Q: What does HSE06 on r2SCAN geometries give for an O atom (bonded to 2 Ga and 2 Zn; 3.84 Å from the defect) at interstitial H (charge -1; as H on metal; nearest metals Ga at 1.6 Å, Zn at 2.5 Å, Zn at 3.0 Å, Zn at 3.1 Å and Zn at 3.2 Å) in Ga-Zn-O in the amorphous phase (Ga:Zn at. ratio 2:1) (remark: such values missed their lab check; a learned potential made the glass; usually not the lowest form at this charge)?
A: The C_Q (e²qQ/h) of ¹⁷O is 4.23 MHz.

Q: What does DD-r2SCAN give for W on Hf's site next to Y on Hf's site in monoclinic HfO2 in P21/c (in its lowest form at each charge) (remark: the supercell may bias an open shell's anisotropy; not checked against measurements)?
A: The P$_{min}$ (q = 0), lowest principal value of the elastic dipole tensor P$_{ij}$ (P > 0 for expansion) is 2.1 eV, the P$_2$ (q = 0), elastic dipole tensor eigenvalue with P$_1$ ≤ P$_2$ ≤ P$_3$ (positive for expansion) is 3.3 eV and the largest principal value of the elastic dipole tensor in charge state 0 (positive for lattice expansion) is 3.6 eV.

Task: estimate the HSE06 hybrid DFT result for a P$_{\mathrm{i}}$ center in rhombohedral Bi$_3$SbTe$_6$ in R$\bar{3}$m, #166 (ordered compound, μ$_i$ set to the pure elements) (remark: a lower state may be missing; not checked against measurements).
Answer: formation energy ΔE$_f$ with the Fermi level at the center of the bandgap 1.98 eV, favoured charge state with the Fermi energy at the middle of the band gap 3 e, formation energy at the VBM for charge state +3 0.90 eV and formation energy at the VBM for charge state -1 2.45 eV

Task: estimate the DD-PBE0 on HSE06 geometries result for the (Sc$_{\mathrm{Hf}}$–Ga$_{\mathrm{Hf}}$) defect complex in HfZrO$_4$ in Pc, #7 (polar orthorhombic phase, Hf and Zr in alternate (001) planes, charge -1, spin 1/2, about C1 symmetry, nucleus: Hf with 7 O at 2.03 to 2.26 Å, 3.75 Å from the atom with the most spin) (remark: this charge is never the stable one).
Answer: atomic spin population (Voronoi partitioning) -0.001 electrons

Task: estimate the GGA-PBEsol result for the band of the O-H stretch of OH bonded to Hf (the highest in wavenumber of 3 such; one mode per cell) at the reacting site before the step Hf-O-H* + GaMe3 → Hf-O-GaMe2* + CH4 (earlier: HfCl4 binds at O-H and loses Cl as HCl, then H2O replaces the grafted group's Cl with OH, releasing HCl (three times)) on α-cristobalite SiO2(101) with 4.9 single silanols per nm² (1.6 nm² cell) (remark: not checked against measurements; rough, from few k-points).
Answer: IR intensity per cell summed over both in-plane directions 78 km/mol

Q: What does ωB97M-V/C-PCM//B3LYP-D4 give for the aqueous cleavage of the Si-O bond of Si(CH3)(OH)2-OSi(OH)3 (a cluster model of a low-k organosilicate) by HF2⁻ with NH4⁺ (3 further explicit waters, etchant at 1 mol/L, its parts already together, associative path) (remark: this method missed its lab check; in ωB97M-V/SMD it lies below a neighboring minimum, so is no barrier from that side)?
A: The TS4 Gibbs energy ΔG referenced to the separate reactants at 25 °C (Si–O bond rupture) is 47.3 kJ mol⁻¹.

Task: estimate the HSE06 hybrid DFT result for polar orthorhombic (Pca21) Hf0.5Zr0.5O2 with Sc on 6.25% of the cation sites and P on 6.25% of the cation sites (stress-free, one quasi-random Hf14Zr14Sc2P2O64 cell, single domain, axis 1 the long one and 3 along the polarization as counted from fluorite) (remark: not checked against measurements; linear only in small strains).
Answer: elastic constant C$_{11}$ 313 GPa, elastic constant C$_{22}$ 350 GPa, elastic constant C$_{33}$ 334 GPa, elastic constant C$_{23}$ 126 GPa, elastic constant C$_{13}$ 91 GPa and elastic constant C$_{12}$ 121 GPa

Q: What does r2SCAN meta-GGA give for an In atom (bonded to 6 O; 3.68 Å from the defect) at interstitial H (charge -1; as a hydroxyl; nearest metals In at 2.6 Å, In at 2.7 Å, In at 2.7 Å, In at 3.0 Å and In at 3.1 Å) in amorphous phase of In-Ga-Zn-O with 4:1:1 cation stoichiometry (remark: not checked against measurements; a learned potential made the glass; it may ionize in a larger cell; metals trap two of the electrons, and in HSE06 such forms are almost never as stable as charge +1; without the cell's charged background, about 0.2 eV higher per unit of positive charge; with the core hole its sign may differ)?
A: The ΔE$_B$(In 1s, initial state) with respect to the pristine-film In average is -0.18 eV and the initial-state ΔBE(In 1s) vs. the same atom without the defect is -0.03 eV.

Task: estimate the ωB97M-V with measured sublimation enthalpies result for the reaction W((CH3)3CN)2(N(CH3)2)2(g) + CH3OH(g) → W(s) + HN(CH3)2(g) + CH3NCH2(g) + 2 CH3CN(g) + CO(g) + 4 CH4(g) (remark: this method missed its lab check).
Answer: 298 K reaction enthalpy 1.50 eV

Q: What does r2SCAN meta-GGA give for the (v$_{\mathrm{P}}$–v$_{\mathrm{Ga}}$) defect complex in zinc-blende GaP in F$\bar{4}$3m, #216 (charge -2, atom: Ga with 3 P at 2.41 to 2.49 Å and 1 Ga at 2.96 Å, 2.0 Å from the defect)?
A: The ground-state Bader charge of Ga is 0.55 e and the Ga Bader charge variation ΔQ with respect to the perfect lattice is -0.25 e.

Task: estimate the RPBE on r2SCAN geometries result for Li impurity in tetragonal Nb$_4$N$_3$ in I4/mmm, #139 (rich limits from the elemental reference phases or the onset of spontaneous vacancy formation, neglecting secondary compound phases) (remark: the same calculation in r2SCAN missed its lab check).
Answer: equilibrium activation energy for diffusion by the Nb vacancy mechanism, relative to its most stable site (Nb-rich limit) 4.68 eV and Q (V_Nb mechanism, equilibrium, N-rich, from the most stable site) 3.31 eV

Task: estimate the rev-vdW-DF2 on r2SCAN+rVV10 geometries result for the reaction Si-N + HCl → Si-Cl + H-N of one molecule with one Si-N bond in Si$_4$O$_5$N$_2$ (amorphous) (arithmetic mean across 3 typical bonds) (remark: barely checked against measurements; a learned potential made the glass; probably about 0.2 eV too low, to judge by coupled cluster on molecules; many such bonds gave no path; at some sites the attacked bond doesn't fully break; at some sites a higher saddle may lie on the way).
Answer: energy of the transition state with respect to the separated reactants (free molecule and glass) 1.32 eV and transition-state energy above the molecule's lowest state beside the bond 1.25 eV